When ordered In0.5Ga0.5S0.5Te0.5 [Pm, #6] (-2% biaxial strain parallel to (001)) is calculated with GGA-PBEsol (remark: doubtful), the mean electronic relative permittivity is 15.47 and the long-wavelength refractive index (mean over directions) is 3.934.

We ran r²SCAN+D3(BJ) on Ca2V2O7 [P-1] and found that its mean electronic relative permittivity is 3.774 and its long-wavelength refractive index (mean over directions) is 1.943.

We ran GGA-PBEsol on ordered SrSe0.8Te0.2 [I4/m, #87] and found that its mean electronic relative permittivity is 5.580, its long-wavelength refractive index (mean over directions) is 2.362 and its birefringence (extraordinary less ordinary index) is -0.001.

We ran GGA-PBEsol on LaOH [F-43m, #216] and found that its mean electronic relative permittivity is 4.965, its long-wavelength refractive index (mean over directions) is 2.228 and its birefringence (extraordinary less ordinary index) is 0.000.

We ran GGA-PBEsol on spinel calcium indium sulfide and found that its mean electronic relative permittivity is 6.111, its long-wavelength refractive index (mean over directions) is 2.472 and its birefringence (extraordinary less ordinary index) is 0.000.

We ran r²SCAN on Pb2AuI7 [P-1, #2] (remark: doubtful) and found that its mean electronic relative permittivity is 6.902 and its long-wavelength refractive index (mean over directions) is 2.627.

When Sb2OSeS [P1, #1] is calculated with r²SCAN+D3(BJ) (remark: doubtful), the mean electronic relative permittivity is 9.661 and the long-wavelength refractive index (mean over directions) is 3.108.

When Ba3Pb2SnS6 [C2, #5] is calculated with GGA-PBEsol, the mean electronic relative permittivity is 8.482 and the long-wavelength refractive index (mean over directions) is 2.912.

We ran r²SCAN on K2NaH2F [Cm, #8] and found that its mean electronic relative permittivity is 2.423 and its long-wavelength refractive index (mean over directions) is 1.557.

When BeHgS2 [Cm, #8] (-0.75% biaxial strain parallel to (001)) is calculated with GGA-PBEsol (remark: doubtful), the mean electronic relative permittivity is 7.613 and the long-wavelength refractive index (mean over directions) is 2.759.

We ran r²SCAN+D3(BJ)-ATM on silicon dioxide [C222_1, #20] ([100]–[010] shear strain: +3.6%) and found that its mean electronic relative permittivity is 2.154 and its long-wavelength refractive index (mean over directions) is 1.468. Measurements on unstrained SiO2 (amorphous) find an electronic permittivity of 2.25. Measurements on unstrained SiO2 (cristobalite) find a refractive index of 1.487 (at 589 nm).

When SrAcInO4 [I4mm, #107] is calculated with r²SCAN+D4, the mean electronic relative permittivity is 4.038, the long-wavelength refractive index (mean over directions) is 2.010 and the birefringence (extraordinary less ordinary index) is 0.035.